First-principles data

Formula & Case & Functional & Quadrupole coupling eQVzz/h of ¹¹B [MHz] & Net spin on the atom (in its Voronoi cell) [electrons] \\
\hline
hexagonal BN & substitutional Al impurity at the B site paired with B on the N site, at the measured lattice, charge -1, spin 1/2, about Cs symmetry, nucleus: B with 3 N at 1.53 to 1.59 Å and 1 B at 1.82 Å, 1.82 Å from the atom with the most spin & r2SCAN on HSE06 geometries & 0.70 & 0.002 \\